Simulation summary

r2SCAN meta-GGA run on TiTaC2 in P4/mmm, dilute O solute on C's site finished: heat of solution at saturation = 0.13 eV, change of volume = 0.4 Å³ per solute atom
r2SCAN meta-GGA run on BaNi2Ge2 in Pnma, isolated Te solute atom (remark: it replaces Ge) finished: heat of solution at saturation = 2.27 eV, change of volume = 5.9 Å³ per solute atom
r2SCAN+rVV10 run on Hf3Te2 in I4/mmm, isolated Sc solute atom (remark: it replaces Hf) finished: heat of solution at saturation = 0.68 eV, change of volume = 2.9 Å³ per solute atom
r2SCAN meta-GGA run on SrRuO3 in I4/mcm, dilute Sb solute (remark: it replaces Ru) finished: heat of solution at saturation = 0.68 eV, change of volume = 4.6 Å³ per solute atom